Simulation summary

| Crystal | System | Functional | Remark | Preferred charge state for a Fermi level at the valence band top of amorphous InGaZnO4 [e] | Thermodynamically stable charge state for E_F at the a-InGaZnO4 CBM [e] |
|---|---|---|---|---|---|
| oxygen vacancy with incorporated nitrogen near the interface between amorphous Al2O3 and the amorphous InGaZnO4 beneath it | 0.7 Å into the amorphous InGaZnO4 from interface 2 | DFT-r2SCAN | one site in one model; shallow levels aren't counted; includes a wider rearrangement of the stack | 3 | 0.00 |